Simulation summary

With HSE06, we obtain for BeCdGe2As4 (space group I-4) (+1% uniaxial strain along [001]) (remark: without LO-TO splitting) a top zone-centre optical mode of 480 cm-1.
With MEAM (force field), we obtain for V2Ni (space group Fmmm) (under biaxial strain of +2% in the (010) plane) (remark: doubtful: it relaxed to a cell whose proportions differ from the given one's by over 8%; without LO-TO splitting) a top zone-centre optical mode of 315 cm-1.
With PBEsol, we obtain for SnPb3S3Se (space group Pmmm) a Debye temperature Θ_D from the average sound velocity of 230.0 K.
Calculations on TiPtGe (space group P63mc) with PBEsol yield a density of states N(E) averaged over approximately E_F ± 0.2 eV of 0.336 states/eV per atom, a G_VRH of 59.27 GPa, an aggregate Young's modulus Y (VRH) of 157.9 GPa, a C11 of 293.3 GPa, a C12 of 171.8 GPa and a C13 of 100.6 GPa.
With HSE06+BSE, we obtain for ZnCN2 (space group R-3m) (under biaxial strain of -0.8% in the (11-20) plane) a n_BSE(589 nm) of 2.252.
With r²SCAN, we obtain for MgCd3S2Te2 (space group Amm2) a calculated VBM–CBM gap of 1.24 eV.
Calculations on AgCuGa2O4 (space group P-6m2) (under biaxial strain of -2.4% in the (0001) plane) with PBEsol yield a ΔE vs. the undeformed cell of 12.86 meV/atom and a mean biaxial stress (tension positive) of -7.885 GPa.
Calculations on B4AlPSb4 (space group R3m) with PBEsol yield a lowest q = 0 optical phonon frequency ν_opt (minus sign if imaginary) of 36.78 cm-1.